Computed values

crystal	system	theory	shortest Al–Al bond length [Å]	max. Al-Al bond distance [Å]	r(Al_surf–O_ads) [Å]
uncovered (111) face of aluminum	surface Al atom (bonded to 7 Al, and to O of the adsorbate; 0.3 Å above the adsorbate-free surface's top heavy atom) beside intact adsorbed acetylacetone (enol), adsorbed at an areal density of 0.91/nm²	r2SCAN+rVV10	2.77	3.01	1.95